With AM05, we obtain for AsRhTh (space group F-43m) a median energy of optical excitations of 2.664 eV.
Calculations on Ba2CdSe2F2 (space group P-4m2) (+3.6% shear strain between [100] and [001]) with TASK yield a median energy of optical excitations of 7.478 eV.
Calculations on CdNb2O6 (space group C2/m) (biaxially strained by -3.6% in the (001) plane) with TASK yield a median energy of optical excitations of 8.849 eV.
With DFT (PBEsol), we obtain for Hg3PbS2Se2 (space group Cmm2) a median energy of optical excitations of 3.236 eV.
With revTPSS, we obtain for Y6ScInN8 (space group P2/m) a median energy of optical excitations of 3.978 eV.
Calculations on ScHSSe (space group Cmc21) (+3% biaxial strain in the (010) plane, other dimensions held) with rev-vdW-DF2 yield a median energy of optical excitations of 4.457 eV, a strain energy per atom of 12.56 meV atom⁻¹ and a half-trace of the in-plane stress tensor (compression negative) of 3.034 GPa.
Calculations on C2N4Si (space group Pn-3m) (biaxially strained by +2.4% in the (111) plane) with DFT (PBEsol) yield a median energy of optical excitations of 6.033 eV, a strain energy per atom of 0.478 meV atom⁻¹ and a half-trace of the in-plane stress tensor (compression negative) of 0.390 GPa.
With DFT (PBEsol), we obtain for stannite Cu2GeS4Zn (space group I-42m) (+4.5% shear, axes [001] and [100]) a median energy of optical excitations of 4.226 eV, a strain energy per atom of 5.759 meV atom⁻¹ and a σ_shear of 2.241 GPa.
With r2SCAN+D3(BJ), we obtain for SSeSi (space group P21/c) (uniaxial [001] strain of -1%) a median energy of optical excitations of 6.848 eV, a strain energy per atom of 0.418 meV atom⁻¹ and a uniaxial stress (tension positive) of -0.499 GPa.
With DFT (PBEsol), we obtain for gurimite (Ba3O8V2) (uniaxial [1-100] strain of -0.5%) a median energy of optical excitations of 7.433 eV, a strain energy per atom of 0.141 meV atom⁻¹ and a uniaxial stress (tension positive) of -0.404 GPa.
Calculations on ordered Si0.5Sn0.5 (space group P63mc) with DFT (r2SCAN) yield a median energy of optical excitations of 3.417 eV and a structural energy difference relative to the P3m1 form of 2.76 meV atom⁻¹.
Calculations on InLuSr2Te4 (space group P2/m) with mBJ yield a median energy of optical excitations of 4.322 eV.
With mTASK, we obtain for O12Tl6W (space group R-3) a median energy of optical excitations of 5.346 eV.
Calculations on InO3Sn (space group P-31m) (biaxially strained by -1.6% in the (0001) plane) with mTASK yield a median energy of optical excitations of 8.386 eV.
Calculations on F6H8N2Ti (space group P-3m1) (external pressure of 1 GPa) with rev-vdW-DF2 yield a median energy of optical excitations of 10.43 eV.
Calculations on RbScGaF7 (space group Immm) with GW (G₀W₀@r2SCAN) yield a median energy of optical excitations of 18.10 eV.